Computed values

Calculations on a Si atom (bonded to 4 N at 1.72 to 1.94 Å; 0.0 Å from the defect's centre; 0.6 Å into the amorphous Si3N4 from the interface at the N face (000-1) of GaN) at a Si dangling bond (backed by three N) (charge +1; 0.6 Å into the amorphous Si3N4 from the interface at the N face (000-1) of GaN) in a stack of Si3N4/GaN structure with polar interfaces with r2SCAN ΔSCF on HSE06 geometries (remark: atoms' shifts narrowly missed their lab check; one small model of the interface; the frozen core made Si's shifts 12% too large in test molecules) yield a core-level Si 2p binding-energy shift (relative to the mean line inside the amorphous Si3N4 without the defect) of 0.73 eV.

Calculations on a Si atom (bonded to 3 Si at 2.41 to 2.52 Å; 1.8 Å from the defect's centre; 8.4 Å into the Si from the interface) at a Si vacancy (charge -1; spin moment 1 μB; 7.6 Å into the Si from the interface) in a stack of SiO2 on Si(001) under 1.5% in-plane biaxial tension with HSE06 ΔSCF (remark: atoms' shifts narrowly missed their lab check; one small model of the interface; the mean of any spin-split line; includes a move of the unpaired electrons, which photoemission may not show; the frozen core made Si's shifts 12% too large in test molecules) yield a core-level Si 2p binding-energy shift (relative to the mean line inside the Si without the defect) of 0.13 eV.

With PBEsol ΔSCF on HSE06 geometries, we obtain for a Si atom (bonded to 3 O at 1.66 to 1.84 Å and 1 Hf at 2.80 Å; 1.3 Å from the defect's centre; 0.7 Å into the amorphous SiO2 from the SiO2/HfO2 interface nearest the channel's upper face) at an O vacancy (charge 0; 0.1 Å into the amorphous HfO2 from the SiO2/HfO2 interface nearest the channel's upper face) in a stack of HfO2/SiO2 on Si(001) (remark: atoms' shifts narrowly missed their lab check; one small model of the interface; includes a wider rearrangement of the stack; atoms move off their sites; a final state kept from drawing electrons into an empty level; the frozen core made Si's shifts 12% too large in test molecules; includes this model's interface dipole) a core-level Si 2p binding-energy shift (relative to the mean line inside the Si without the defect) of 2.44 eV, an initial-state part of the Si 2p shift (relative to the mean line inside the Si without the defect) of 1.06 eV and a final-state (screening) part of the Si 2p shift (relative to the mean line inside the Si without the defect) of 1.38 eV.

With HSE06 ΔSCF, we obtain for a Si atom (bonded to 1 F at 1.59 Å, 2 O at 1.60 to 1.62 Å and 1 Si at 2.32 Å; bonded to the added F; 1.3 Å into the amorphous SiO2 from the interface) at a Si dangling bond (backed by two O and one Si) with added F (charge 0; 1.7 Å into the amorphous SiO2 from the interface) in a stack of SiO2 on Si0.75Ge0.25(110) biaxially strained to the Si lattice constant (remark: atoms' shifts narrowly missed their lab check; one small model of the interface; the frozen core made Si's shifts 12% too large in test molecules; includes this model's interface dipole) a core-level Si 2p binding-energy shift (relative to the mean line inside the Si0.75Ge0.25 without the defect) of 2.75 eV.

Calculations on a Si atom (bonded to 3 O at 1.65 to 1.68 Å and 1 Si at 2.38 Å; 1.3 Å from the defect's centre; 1.5 Å into the amorphous SiO2 from the interface) at an O vacancy (charge -1; spin moment 1 μB; 0.4 Å into the amorphous SiO2 from the interface) in a stack of SiO2-on-Si3N4 structure with PBEsol ΔSCF on HSE06 geometries (remark: atoms' shifts narrowly missed their lab check; one small model of the interface; the mean of any spin-split line; the carrier is trapped on other atoms nearby; the frozen core made Si's shifts 12% too large in test molecules) yield a core-level Si 2p binding-energy shift (relative to the same atom without the defect) of -1.46 eV.

Calculations on a Si atom (bonded to 1 F at 1.60 Å, 1 O at 1.65 Å, 1 Si at 2.32 Å and 1 Ge at 2.33 Å; bonded to the added F; 0.8 Å into the Si0.5Ge0.5 from the Si0.5Ge0.5/SiO2 interface at the channel's upper face) at a Si dangling bond (backed by one Ge, one O and one Si) with added F (charge 0; 0.2 Å into the Si0.5Ge0.5 from the Si0.5Ge0.5/SiO2 interface at the channel's upper face) in a stack of HfO2/SiO2 on Si0.5Ge0.5(001) pseudomorphically strained to Si with PBEsol ΔSCF on HSE06 geometries (remark: atoms' shifts narrowly missed their lab check; one small model of the interface; the alloy is an ordered stand-in; the frozen core made Si's shifts 12% too large in test molecules) yield a core-level Si 2p binding-energy shift (relative to the same atom without the defect) of 0.85 eV, an initial-state part of the Si 2p shift (relative to the same atom without the defect) of 0.71 eV and a final-state (screening) part of the Si 2p shift (relative to the same atom without the defect) of 0.14 eV.

Calculations on a Si atom (bonded to 3 C at 1.90 to 1.96 Å and 1 Si at 2.52 Å; 2.2 Å from the defect's centre; 0.6 Å into the 4H-SiC from the interface) at an O vacancy with added H (charge -1; 0.8 Å into the amorphous SiO2 from the interface) in a stack of SiO2-covered 4H-SiC(11-20) with r2SCAN ΔSCF on HSE06 geometries (remark: atoms' shifts narrowly missed their lab check; one small model of the interface; its carriers may lie in a trap of the stack's own; the passivant doesn't stay bonded at the defect; the frozen core made Si's shifts 12% too large in test molecules) yield a core-level Si 2p binding-energy shift (relative to the mean line inside the 4H-SiC without the defect) of -0.59 eV.

With r2SCAN ΔSCF, we obtain for a Si–Si defect pair (SiHf–SiHf) in zircon-type HfSiO4 (charge 0, atom: Si with 5 O at 1.69 to 1.88 Å, part of the defect) (remark: such values missed their lab check; the frozen core may make Si's shifts 10 to 20% too large) a core-level Si 2p binding-energy shift (relative to the perfect crystal) of 1.87 eV, an initial-state part of the Si 2p shift (relative to the perfect crystal) of 1.98 eV and a final-state (screening) part of the Si 2p shift (relative to the perfect crystal) of -0.11 eV.

With r2SCAN ΔSCF, we obtain for a B–Cl defect pair (BC–ClC) in 4H-SiC (4H polytype, charge 0, on the C site with 4 Si at 1.88 to 1.90 Å and the C site with 4 Si at 1.89 Å, atom: Si with 2 C at 1.83 to 1.84 Å, 1 B at 1.85 Å and 1 Cl at 2.30 Å, 1.9 Å from the defect) (remark: such values missed their lab check; the frozen core may make Si's shifts 10 to 20% too large; less sure, as charge may have moved towards the hole) a core-level Si 2p binding-energy shift (relative to the same site in the perfect crystal) of 0.01 eV, a core-level Si 2p binding-energy shift (relative to the mean over Si's sites in the perfect crystal) of 0.03 eV and a final-state (screening) part of the Si 2p shift (relative to the same site in the perfect crystal) of -0.19 eV.

With HSE06 ΔSCF, we obtain for a Si atom (bonded to 1 O at 1.62 Å, 1 N at 1.84 Å and 2 Si at 2.41 to 2.44 Å; bonded to the added N; 0.8 Å into the Si from the interface) at a Si dangling bond (backed by three Si) with N in place of the Si (charge 0; 1.2 Å into the Si from the interface) in a stack of HfO2 layer on the (001) surface of silicon (remark: atoms' shifts narrowly missed their lab check; one small model of the interface; the frozen core made Si's shifts 12% too large in test molecules) a core-level Si 2p binding-energy shift (relative to the mean line inside the Si without the defect) of 1.22 eV.

With HSE06 ΔSCF, we obtain for a Si atom (bonded to 3 Si at 2.35 to 2.48 Å; 2.1 Å from the defect's centre; 2.4 Å into the Si from the interface) at a Si vacancy (charge 0; 3.4 Å into the Si from the interface) in a stack of heteroepitaxial Si0.5Ge0.5 on Si(001) constrained to the substrate's in-plane lattice constant (remark: atoms' shifts narrowly missed their lab check; one small model of the interface; the frozen core made Si's shifts 12% too large in test molecules; includes this model's interface dipole) a core-level Si 2p binding-energy shift (relative to the mean line inside the Si0.5Ge0.5 without the defect) of 0.01 eV.

With HSE06 ΔSCF, we obtain for a Si atom (bonded to 4 O at 1.56 to 1.77 Å; 2.7 Å from the defect's centre; 1.2 Å into the amorphous SiO2 from the interface) at an O vacancy (charge +2; 2.9 Å into the amorphous SiO2 from the interface) in a stack of amorphous SiO2 capped with amorphous Al2O3 (remark: atoms' shifts narrowly missed their lab check; one small model of the interface; the frozen core made Si's shifts 12% too large in test molecules) a core-level Si 2p binding-energy shift (relative to the mean line inside the amorphous SiO2 without the defect) of 1.37 eV.

Calculations on a Si atom (bonded to 3 O at 1.62 to 1.65 Å and 1 Si at 2.41 Å; 1.3 Å from the defect's centre; 3.6 Å into the amorphous SiO2 from the interface) at an O vacancy (charge 0; 4.3 Å into the amorphous SiO2 from the interface) in a stack of SiO2 on GaN(1-100) with r2SCAN ΔSCF on HSE06 geometries (remark: atoms' shifts narrowly missed their lab check; one small model of the interface; the frozen core made Si's shifts 12% too large in test molecules) yield a core-level Si 2p binding-energy shift (relative to the mean line inside the amorphous SiO2 without the defect) of -0.84 eV.

With PBEsol ΔSCF on HSE06 geometries, we obtain for a Si atom (bonded to 1 F at 1.60 Å, 1 O at 1.65 Å and 2 Si at 2.31 to 2.33 Å; bonded to the added F; 0.8 Å into the Si from the interface) at a Si dangling bond (backed by two Si and one O) with added F (charge 0; 0.2 Å into the Si from the interface) in a stack of Al2O3 on Si(001) (remark: atoms' shifts narrowly missed their lab check; one small model of the interface; the frozen core made Si's shifts 12% too large in test molecules) a core-level Si 2p binding-energy shift (relative to the mean line inside the Si without the defect) of 1.65 eV, an initial-state part of the Si 2p shift (relative to the mean line inside the Si without the defect) of 0.97 eV and a final-state (screening) part of the Si 2p shift (relative to the mean line inside the Si without the defect) of 0.68 eV.

Calculations on Be on B's site next to Si on B's site in BN (F-43m) (charge 0, atom: Si with 4 N at 1.65 to 1.69 Å, part of the defect) with r2SCAN ΔSCF (remark: such values missed their lab check; the frozen core may make Si's shifts 10 to 20% too large) yield a core-level Si 2p binding-energy shift (relative to Si on B's site at charge +1) of -0.81 eV, an initial-state part of the Si 2p shift (relative to Si on B's site at charge +1) of -0.81 eV and a final-state (screening) part of the Si 2p shift (relative to Si on B's site at charge +1) of 0.00 eV.